Computed values

MgTeO₄ (space group P2₁/c), element: O by r²SCAN → mean screening shift of O 1s 1.90 eV
monoclinic lanthanum oxyorthosilicate, element: O by r²SCAN → mean screening shift of O 1s 1.98 eV